Simulation summary

Σ5 (001) twist grain boundary in fcc Al by r²SCAN (remark: this method missed its lab check) -> grain boundary energy 0.483 J/m², excess volume per area 0.28 Å